DFT results

Q: What does r²SCAN+rVV10 give for Ti5 cluster on Rh(111) (lowest form found, unreacted with the surface) (remark: this method missed its lab check; a larger cell may hold a lower, longer shape; the program warned about an electronic state; the slab's magnetism may be an artefact)?
A: The energy gain per atom on clustering of isolated adatoms (positive if clustering is favourable) is -0.38 eV, the E_(N−1) + E1 − EN (adsorbed clusters and isolated adatom) is -0.84 eV, the formation energy per atom relative to the bulk metal is -0.94 eV and the energy released per atom on forming the adsorbed cluster from free gas-phase atoms (positive if exothermic) is 5.81 eV.

Q: What does HSE06+D3(BJ)//r²SCAN+rVV10 give for the InP(110)-supported In_2 cluster (bare support) (lowest form found, unreacted with the surface) (remark: the same calculation in r2SCAN+rVV10 missed its lab check; the flat form isn't level)?
A: The energy gain per atom on clustering of isolated adatoms (positive if clustering is favourable) is 0.13 eV, the E_(N−1) + E1 − EN (adsorbed clusters and isolated adatom) is 0.25 eV and the energy released per atom on forming the adsorbed cluster from free gas-phase atoms (positive if exothermic) is 2.24 eV.

Q: What does RPBE give for Ni2 cluster on Pt(111) (lowest form found, unreacted with the surface) (remark: the same calculation in r2SCAN+rVV10 missed its lab check)?
A: The energy gain per atom on clustering of isolated adatoms (positive if clustering is favourable) is 0.04 eV, the E_(N−1) + E1 − EN (adsorbed clusters and isolated adatom) is 0.08 eV, the formation energy per atom relative to the bulk metal is 0.70 eV and the energy released per atom on forming the adsorbed cluster from free gas-phase atoms (positive if exothermic) is 3.43 eV.

Q: What does rev-vdW-DF2 give for a 2-atom Nb cluster on α-cristobalite SiO2(101) with 4.9 F per nm² (lowest form found, unreacted with the surface) (remark: the same calculation in r2SCAN+rVV10 missed its lab check; rests on an intact structure that is metastable against reacting with the surface; a cluster changed between flat and heaped in this method; the flat form isn't level)?
A: The energy gain per atom on clustering of isolated adatoms (positive if clustering is favourable) is 2.57 eV, the E_(N−1) + E1 − EN (adsorbed clusters and isolated adatom) is 5.14 eV and the formation energy per atom relative to the bulk metal is 4.32 eV.

Q: What does rev-vdW-DF2 give for Mg_2 on Si(111) terminated with 1 ML CH3, counted as one CH3 per top Si atom (lowest form found, unreacted with the surface) (remark: the same calculation in r2SCAN+rVV10 missed its lab check)?
A: The energy gain per atom on clustering of isolated adatoms (positive if clustering is favourable) is 0.04 eV, the E_(N−1) + E1 − EN (adsorbed clusters and isolated adatom) is 0.07 eV, the formation energy per atom relative to the bulk metal is 1.22 eV and the energy released per atom on forming the adsorbed cluster from free gas-phase atoms (positive if exothermic) is 0.16 eV.

Q: What does r²SCAN+rVV10 give for a 2-atom Ti cluster on the bare (001) surface of tetragonal, β-Mo2N-type W2N (lowest form found, unreacted with the surface) (remark: this method missed its lab check; the intact adatom is only metastable; rests on an intact structure that is metastable against reacting with the surface; the slab's magnetism may be an artefact; the surface is metastable, as it has a lower form)?
A: The energy gain per atom on clustering of isolated adatoms (positive if clustering is favourable) is 0.08 eV and the E_(N−1) + E1 − EN (adsorbed clusters and isolated adatom) is 0.17 eV.

Task: estimate the r²SCAN+rVV10 result for the MgO(100)-supported Zn_2 cluster (bare support) (lowest form found, unreacted with the surface) (remark: this method missed its lab check).
Answer: energy gain per atom on clustering of isolated adatoms (positive if clustering is favourable) 0.05 eV, E_(N−1) + E1 − EN (adsorbed clusters and isolated adatom) 0.10 eV, formation energy per atom relative to the bulk metal 1.34 eV and energy released per atom on forming the adsorbed cluster from free gas-phase atoms (positive if exothermic) 0.35 eV

Task: estimate the r²SCAN+rVV10 result for Mg3 cluster on Ir(111) (lowest form found, unreacted with the surface) (remark: this method missed its lab check).
Answer: energy gain per atom on clustering of isolated adatoms (positive if clustering is favourable) -0.08 eV, E_(N−1) + E1 − EN (adsorbed clusters and isolated adatom) -0.05 eV, formation energy per atom relative to the bulk metal -1.10 eV and energy released per atom on forming the adsorbed cluster from free gas-phase atoms (positive if exothermic) 2.91 eV

Task: estimate the GGA-PBEsol result for Zn_4 cluster on graphene (lowest form found, unreacted with the surface) (remark: the same calculation in r2SCAN+rVV10 missed its lab check).
Answer: energy gain per atom on clustering of isolated adatoms (positive if clustering is favourable) 0.37 eV, E_(N−1) + E1 − EN (adsorbed clusters and isolated adatom) 0.91 eV, formation energy per atom relative to the bulk metal 1.16 eV, energy released per atom on forming the adsorbed cluster from free gas-phase atoms (positive if exothermic) 0.42 eV and E_frag (2 + 2 atoms, fragments adsorbed) 1.23 eV

Task: estimate the rev-vdW-DF2 result for the Fe_n cluster (n = 2) on a clean wurtzite ZnO(10-10) slab (lowest form found, unreacted with the surface) (remark: the same calculation in r2SCAN+rVV10 missed its lab check; rests on an intact structure that is metastable against reacting with the surface).
Answer: energy gain per atom on clustering of isolated adatoms (positive if clustering is favourable) 0.43 eV, E_(N−1) + E1 − EN (adsorbed clusters and isolated adatom) 0.85 eV, formation energy per atom relative to the bulk metal 2.19 eV and energy released per atom on forming the adsorbed cluster from free gas-phase atoms (positive if exothermic) 2.85 eV

Q: What does GGA-PBEsol give for W_2/β-Si3N4(0001) (bare surface) (lowest form found, unreacted with the surface) (remark: the same calculation in r2SCAN+rVV10 missed its lab check; an atom lies within the surface; the intact adatom is only metastable; rests on an intact structure that is metastable against reacting with the surface; the surface is metastable, as it has a lower form)?
A: The energy gain per atom on clustering of isolated adatoms (positive if clustering is favourable) is 0.28 eV and the E_(N−1) + E1 − EN (adsorbed clusters and isolated adatom) is 0.56 eV.

Task: estimate the r²SCAN+rVV10 result for the TiN(100)-supported Zn_6 cluster (bare support) (lowest form found, unreacted with the surface) (remark: this method missed its lab check; a larger cell may hold a lower, longer shape).
Answer: energy gain per atom on clustering of isolated adatoms (positive if clustering is favourable) 0.66 eV, E_(N−1) + E1 − EN (adsorbed clusters and isolated adatom) 1.19 eV, formation energy per atom relative to the bulk metal 0.61 eV, energy released per atom on forming the adsorbed cluster from free gas-phase atoms (positive if exothermic) 1.08 eV, E_frag (4 + 2 atoms, fragments adsorbed) 1.37 eV and E_frag (3 + 3 atoms, fragments adsorbed) 1.81 eV